* Ti(OiPr)4 adsorbed on bare rutile TiO2(110), coverage 0.65 per nm², reacted: split into TiC9H21O3 (on O and Ti) and C3H7O (on Ti), 1 Ti-O bond opened: ωB97M-V//r2SCAN+rVV10 (remark: not checked against measurements; depends on the slab's thickness; other products may be lower) reactive adsorption energy from the gas (negative if exothermic) -3.50 eV
* palladium silicide (space group P-62m), Sn in solid solution, rich limits set by the pure elements or spontaneous vacancies, ignoring other compounds: RPBE on r2SCAN geometries (remark: not checked against measurements; a lower, disordered structure isn't counted; this route is in doubt) equilibrium activation energy of diffusion as an interstitial, from its most stable site (Pd-rich) 4.67 eV, equilibrium activation energy of diffusion as an interstitial, from its most stable site (Si-rich) 2.84 eV
* GaAl3P4 (space group P-43m), Y substitutional on Al (YAl), an ordered alloy: DD-RSH-CAM distance from the Y atom to its nearest neighbour, P (charge 0) 2.64 Å, displacement of the Y atom from the lattice site (charge 0) 0.03 Å
* the aqueous cleavage of the Si-Si bond of Si(SiH3)2F-SiH3 (a cluster model of silicon) by NH2O⁻, 3 further explicit waters, etchant at 1 mol/L, associative path: r2SCAN-D4/SMD//B3LYP-D4 (remark: this method missed its lab check) Gibbs energy of the product complex relative to the separated reactants (25 °C) -110.8 kJ/mol
* OH- and H-passivated Ge(100)-2×1 (one of each per dimer, OH lining one side of the row and H the other), C atom (in CHO; bonded to H and O, and to O of the surface) of reacted CO (turned into CHO2 (with OH from the slab, on Ge)), coverage 0.78 per nm²: r2SCAN ΔSCF on r2SCAN+rVV10 geometries (remark: other products may be lower; less sure, as electrons probably drifted into a level that the hole pulls down) core-level C 1s binding energy (from the vacuum level of the adsorbate-free surface, calibrated to one measured line) 292.76 eV
* dititanium nitride (space group P42/mnm), B(i) diffusion: DFT-r2SCAN (remark: not checked against measurements) migration barrier for diffusion along [001] (without zero-point energy) 0.53 eV, migration barrier for diffusion along [001] (with zero-point energy) 0.50 eV
* amorphous InGaZnO_x (In/Ga/Zn molar ratio 10/1/1), O atom (bonded to 2 In and 1 Ga at 1.80 to 2.12 Å), defect-free, quenched sample 6: DFT-r2SCAN (remark: such values missed their lab check; a learned potential made the glass) quadrupole coupling C_Q of ¹⁷O 4.86 MHz, field-gradient asymmetry η 0.67
* Si_3≡Si• with added NH2 near the interface of HfO2 on Si(001), 0.7 Å into the Si from interface 2, the lower (001) face of Si against HfO2: DFT-HSE06 (remark: one site in one model; the site was built around H, so may be tight; a lower structure may be missing; the passivant also bonds to other atoms; its depth differs with its charge; not checked against measurements) binding energy (positive if bound) relative to a free NH2 radical (charge 0 before and after) 4.76 eV, binding energy (positive if bound) relative to a free NH2 radical (Fermi level at the VBM of Si) 4.76 eV, binding energy (positive if bound) relative to a free NH2 radical (Fermi level at mid-gap of Si) 4.24 eV, binding energy (positive if bound) relative to a free NH2 radical (Fermi level at the CBM of Si) 3.68 eV
* monoclinic hafnia (space group P21/c), Ir substitutional on Hf (IrHf), charge 0, spin 1/2, about C1 symmetry, nucleus: Hf with 7 O at 2.04 to 2.22 Å, 3.18 Å from the atom with the most spin: DFT-HSE06 net spin on the atom (in its Voronoi cell) 0.002 electrons
* β-Si3N4(0001) with OH and NH coverages of 6.0 and 6.0 nm⁻², recoil ejection of H from the surface, kick along the outward normal to the H atom, which has 1 H-N bond to the surface and lies 0.69 Å below the highest atom, 1.50 nm² cell at 0 K: r2SCAN+rVV10 on r2SCAN geometries (remark: not checked against measurements) frozen-atom removal energy (to take neutral H far away with every atom frozen) 4.89 eV
* second transition state in the aqueous cleavage of the Ti-N bond of Ti(OH)3-NH2 (a cluster model of the oxidised surface of a nitride of Ti) by H2O2 (keeping its O-O bond), 3 further explicit waters, etchant at 1 mol/L, a path on which the metal first binds the new group; at this point: 2 H transfers: B3LYP-D4/C-PCM Ti-N distance (bond to the leaving group) 2.197 Å, magnitude of the imaginary frequency 971 cm-1
* clean monoclinic WO3(001), ordered monolayer of the carboxylic acid C12H22O2 (R-COOH → RCOO* + H*, R = undec-10-enyl, H* on a surface anion), 3.69 molecules per nm², 2 per cell: rev-vdW-DF2 (remark: this kind of calculation missed its lab check; such tilts were far too large; protons moved, so the layer isn't quite the equation's product) mean tilt of the tails from the surface normal 48 degrees